spinel trisilicon tetranitride (+1.6% (110) biaxial strain, out-of-plane dimension fixed) was studied in r2SCAN, where its me* equals 0.38 mₑ. In the lab, Si3N4 (amorphous) shows an electron mass of 0.5 m_e (film, approximate value).
trigonal InAlNSb in P3m1 (ε_[0001] = -1%, uniaxial) was studied in LDA, where its computed bandgap energy equals 0.0 eV.